DFT results

SiO₂/Si₀.₇₅Ge₀.₂₅(110) strained to Si, Si dangling bond (backed by three Si, a centre of the Pb family) near the interface, depth in Si₀.₇₅Ge₀.₂₅ = 0.8 Å, relative to interface 2 by r2SCAN (remark: one site in one model; one charge is only metastable; the same calculation in HSE06 failed its lab check on Si and SiC) -> E(+1/0) − EV, with EV of Si₀.₇₅Ge₀.₂₅ -0.23 eV, E(0/-1) − EV, with EV of Si₀.₇₅Ge₀.₂₅ 0.62 eV